First-principles data

IrLi2Sb (F-43m)
functional: PBEsol
bulk modulus: 107 GPa

ZrScP2 (P4/mmm)
functional: SevenNet-0 (machine-learned potential)
bulk modulus: 122 GPa

ZnRbSb (P63/mmc)
functional: SevenNet-0+D3(BJ) (machine-learned potential)
bulk modulus: 23 GPa

GaBiS3 (P21/m)
functional: PBE0
bulk modulus: 35 GPa

ordered GaAs0.2Sb0.8 (I-4m2)
functional: PBEsol
bulk modulus: 54 GPa

Ru3ZnSiGe (I4/mmm)
functional: HSE06
bulk modulus: 232 GPa

Ga4Al2N3P3 (P3m1)
functional: PET-OMAD-S (machine-learned potential)
bulk modulus: 113 GPa

PoGa2S4 (I4/m)
functional: rVV10+SOC
bulk modulus: 24 GPa

Cu2TeS (Cmc21)
functional: PET-OMAD-S (machine-learned potential)
bulk modulus: 60 GPa

PdPt7 (Fm-3m)
functional: EAM (force field)
bulk modulus: 285 GPa

PbAl (P4/mmm)
functional: PBEsol
bulk modulus: 53 GPa

ordered CdGe0.5Si0.5As2 (I-4)
functional: PBEsol
bulk modulus: 64 GPa

InZr3 (P63/mmc)
functional: PET-OMAD-S (machine-learned potential)
bulk modulus: 99 GPa

Y3LaSb2Se2 (Pm)
functional: PET-OMat-S (machine-learned potential)
bulk modulus: 64 GPa

TiCu2Al (F-43m)
functional: SevenNet-0 (machine-learned potential)
bulk modulus: 138 GPa

Na2CsI3 (P-3m1)
functional: LDA
bulk modulus: 20 GPa

Hg2Zn2TeS3 (Cm)
functional: PBEsol
bulk modulus: 60 GPa

PbPtSeTe (Pmn21)
functional: optB88-vdW
bulk modulus: 49 GPa

In2Al3As5 (R3m)
functional: PBEsol
bulk modulus: 65 GPa

YCu2Al3 (P6/mmm)
functional: PET-OMAD-S (machine-learned potential)
bulk modulus: 95 GPa

V2Zn2C (R-3m)
functional: PBEsol
bulk modulus: 138 GPa

BiCu3S4 (P-43m)
functional: PBEsol
bulk modulus: 79 GPa

IrHfGe (P-6m2)
functional: PBEsol
bulk modulus: 204 GPa

CdLi2SiSeTe3 (Cm)
functional: SevenNet-l3i5 (machine-learned potential)
bulk modulus: 27 GPa